Simulation summary

crystal & space group & system & method & remark & result \\
\hline
α-Sr2VO4 & I4/mmm & - & vdW-DF & - & density of states within about 0.2 eV of the Fermi energy 0.317 states/eV per atom; spin polarisation near the Fermi level 83.74 %; largest on-site spin moment 0.759 μ_B \\
CoPt & - & (10$\bar{1}$0)-oriented film, roughly 9 Å in thickness, outermost Pt sites occupied by Al & HSE06 & - & density of states within about 0.2 eV of the Fermi energy 0.345 states/eV per atom; spin polarisation near the Fermi level -8.61 %; largest on-site spin moment 2.341 μ_B \\
Au$_2$AgZn(110) slab & P4/mmm, No. 123 & t$_{film}$ = 10.4 Å & rVV10 & doubtful & density of states within about 0.2 eV of the Fermi energy 0.230 states/eV per atom \\
LuPo & Fm-3m & (110) surface, 8.7 Å film & r²SCAN+SOC & - & density of states within about 0.2 eV of the Fermi energy 1.017 states/eV per atom \\
CoGaGe(110) slab & F$\bar{4}$3m, No. 216 & t$_{film}$ = 7.9 Å & r2SCAN & - & density of states within about 0.2 eV of the Fermi energy 0.680 states/eV per atom \\
Ta$_2$MoGe$_2$Si$_4$(001) slab & C2, No. 5 & t$_{film}$ = 13.2 Å & r2SCAN & - & density of states within about 0.2 eV of the Fermi energy 0.556 states/eV per atom \\
ScPtAgZn(110) slab & F$\bar{4}$3m, No. 216 & t$_{film}$ = 11.3 Å & r²SCAN+rVV10+SOC & - & density of states within about 0.2 eV of the Fermi energy 0.427 states/eV per atom \\
NbTi$_2$SnS$_8$ & C2, No. 5 & two-dimensional crystal, number of layers: 3 & r2SCAN & - & density of states within about 0.2 eV of the Fermi energy 0.345 states/eV per atom \\
CaRu2CP & Cmcm & - & r2SCAN & - & density of states within about 0.2 eV of the Fermi energy 0.416 states/eV per atom \\
Ca$_4$Mg(101) slab & I4/m, No. 87 & t$_{film}$ = 11.1 Å & PBEsol+D3(BJ) & - & density of states within about 0.2 eV of the Fermi energy 1.244 states/eV per atom \\
1T-Ta$_2$CS$_2$ & - & - & r²SCAN+rVV10 & - & density of states within about 0.2 eV of the Fermi energy 0.248 states/eV per atom \\
VWTaC3 & P3m1 & (11-20) surface, 4.6 Å film & HSE06 & - & density of states within about 0.2 eV of the Fermi energy 0.350 states/eV per atom \\
Au$_8$ZnAl$_2$(100) slab & P$\bar{1}$, No. 2 & t$_{film}$ = 9.0 Å & SOGGA & doubtful: the cells may differ in a second way, such as a distortion that only some of them made, so their differences needn't come from the stated change & density of states within about 0.2 eV of the Fermi energy 0.289 states/eV per atom \\
TiTaW$_2$ & Imm2, No. 44 & - & r²SCAN+rVV10 & - & density of states within about 0.2 eV of the Fermi energy 0.868 states/eV per atom; ⟨v$_F$⟩ 4.300 10⁵ m/s \\
WPt$_5$ & Cmmm, No. 65 & - & PBEsol & - & density of states within about 0.2 eV of the Fermi energy 0.922 states/eV per atom; polycrystalline shear modulus in the Voigt-Reuss-Hill approximation 101.8 GPa; modulus of elasticity (Hill average) 273.6 GPa; ν (Hill average) 0.344; polycrystalline longitudinal sound velocity 4.486 km/s; polycrystalline transverse sound velocity 2.187 km/s \\
IrPd$_5$ & P$\bar{6}$m2, No. 187 & - & PBEsol & - & density of states within about 0.2 eV of the Fermi energy 2.000 states/eV per atom; polycrystalline shear modulus in the Voigt-Reuss-Hill approximation 58.00 GPa; modulus of elasticity (Hill average) 160.3 GPa; elastic stiffness coefficient c$_{11}$ 328.8 GPa; elastic stiffness coefficient c$_{12}$ 201.6 GPa; elastic stiffness coefficient c$_{13}$ 162.0 GPa \\
Ag4Cu5 & - & (001) film, about 12 Å thick ({531} on the underlying cubic axes), with Pt for the outermost Ag & optB88-vdW & - & density of states within about 0.2 eV of the Fermi energy 0.316 states/eV per atom \\
Mg$_6$Y$_2$Zr & P6/mmm, No. 191 & - & HSE06 & - & density of states within about 0.2 eV of the Fermi energy 0.726 states/eV per atom \\
MgLaRhGe$_2$(100) slab & I$\bar{4}$m2, No. 119 & t$_{film}$ = 12.5 Å & r2SCAN & - & density of states within about 0.2 eV of the Fermi energy 0.527 states/eV per atom \\
Mg$_5$LaAg$_4$(101) slab & P4/mmm, No. 123 & t$_{film}$ = 9.7 Å & HISS & - & density of states within about 0.2 eV of the Fermi energy 0.438 states/eV per atom \\
CoPtNi$_2$ & P4mm, No. 99 & - & optB88-vdW & - & density of states within about 0.2 eV of the Fermi energy 1.306 states/eV per atom; ⟨v$_F$⟩ 2.737 10⁵ m/s; spin polarisation near the Fermi level -66.73 %; largest on-site spin moment 1.717 μ_B \\
CaIrO$_3$ & R$\bar{3}$, No. 148 & - & r2SCAN & - & density of states within about 0.2 eV of the Fermi energy 0.235 states/eV per atom; spin polarisation near the Fermi level -68.10 %; largest on-site spin moment 0.519 μ_B \\
NiCu$_3$(100) slab & I4/mmm, No. 139 & t$_{film}$ = 3.6 Å & HISS & - & density of states within about 0.2 eV of the Fermi energy 0.367 states/eV per atom \\
W5Mo4 & C2/m & (100) surface, 4.7 Å film & HSE06 & - & density of states within about 0.2 eV of the Fermi energy 0.860 states/eV per atom \\
Ti$_2$TaNb$_8$(001) slab & C2/m, No. 12 & t$_{film}$ = 12.3 Å & r2SCAN & - & density of states within about 0.2 eV of the Fermi energy 1.392 states/eV per atom \\
CrB-type YGe & Cmcm & (100) surface, 8.5 Å film & HSE06 & - & density of states within about 0.2 eV of the Fermi energy 0.609 states/eV per atom \\
BaCa$_3$Pd(10$\bar{1}$0) slab & P6$_3$/mmc, No. 194 & t$_{film}$ = 21.1 Å & optB88-vdW & doubtful & density of states within about 0.2 eV of the Fermi energy 0.842 states/eV per atom \\
Mn$_6$CN$_2$(11$\bar{2}$0) slab & P$\bar{3}$1m, No. 162 & t$_{film}$ = 4.7 Å & r2SCAN & - & density of states within about 0.2 eV of the Fermi energy 0.412 states/eV per atom; spin polarisation near the Fermi level 20.04 %; largest on-site spin moment 3.470 μ_B \\
HfCu$_2$Al(10$\bar{1}$0) slab & P6$_3$/mmc, No. 194 & t$_{film}$ = 3.6 Å & BEEF-vdW & - & density of states within about 0.2 eV of the Fermi energy 0.867 states/eV per atom \\
MgScGa(001) slab & Pnma, No. 62 & t$_{film}$ = 8.3 Å & LDA & - & density of states within about 0.2 eV of the Fermi energy 1.106 states/eV per atom \\
TaNb$_6$Mo$_2$(001) slab & C2/m, No. 12 & t$_{film}$ = 9.2 Å & PBEsol & - & density of states within about 0.2 eV of the Fermi energy 1.069 states/eV per atom \\
InBi$_2$Se$_4$ & R$\bar{3}$m, No. 166 & two-dimensional crystal, 1L & r²SCAN+D4+SOC & - & density of states within about 0.2 eV of the Fermi energy 0.560 states/eV per atom \\